Computed values

HSE06 at r2SCAN's lattice run on A-La2O3, (Si_La–Y_La) defect complex, charge +1, C1 but nearly Cs symmetry, local vibrational mode: the 2nd highest of 4 (remark: its lab check passed, but had no case like this) finished: harmonic wavenumber = 851 1/cm
r2SCAN+rVV10 run on SiO2(101) (α-cristobalite, 4.9 single silanols/nm²), band of the Mo-H stretch of MoH bonded to two N and O (one mode per cell) at the reacting site after the step O-Mo(NMe2)3* → O-MoH(NMe2)2* + MeN=CH2 (earlier: Mo(NMe2)4 binds at O-H and loses NMe2 as HNMe2), 1.6 nm² per periodic cell (remark: such values missed their lab check in r2SCAN+rVV10; the product may have lower forms) finished: harmonic wavenumber = 1810 1/cm, anharmonic wavenumber estimated from a Morse potential = 1755 1/cm, harmonic frequency with H replaced by D = 1290 1/cm
rev-vdW-DF2 run on (0001) face of beta-Si3N4 carrying 6.0 NH2 sites and 6.0 NH sites per nm², band of the free N-H stretch of hydrogen-bonded NH2 bonded to Hf and Si (the higher in wavenumber of 2 such; one mode per cell) at the reacting site after the step N-HfCl(NH2)2* + NH3 → N-Hf(NH2)3* + HCl (earlier: HfCl4 binds at N-H and loses Cl as HCl, then NH3 replaces the grafted group's Cl with NH2, releasing HCl (twice)), 1.5 nm² per periodic cell (remark: such values missed their lab check in r2SCAN+rVV10; the product may have lower forms) finished: harmonic wavenumber = 3442 1/cm
r2SCAN+rVV10 run on a-InGaZnO4 with 6.9 surface OH sites per nm², gain peak (mostly the O-H stretch of OH bonded to Ga and In) in the infrared difference spectrum (after less before, reacting groups only, field normal to the surface, 20 cm-1 line width) of the step O-SiH2(NEt2)* + H2O → O-SiH2(OH)* + HNEt2 (earlier: SiH2(NEt2)2 binds at O-H and loses NEt2 as HNEt2), 1.2 nm² per periodic cell (remark: such values missed their lab check in r2SCAN+rVV10; one small patch, and a learned potential made the glass; the product may have lower forms) finished: harmonic wavenumber = 3804 1/cm